1. triclinic La1 N7 Sm2 Th4 [P1]: DFT-r2SCAN volume 17.1 Å³/atom